Task: estimate the r²SCAN result for monoclinic Mg5Al2 in C2/m.
Answer: absorption cross section per unit volume of a small sphere in water from 400 to 700 nm 4.7 μm²/μm³ and absorption cross section per unit volume of a small sphere in water from 700 to 1350 nm 1.5 μm²/μm³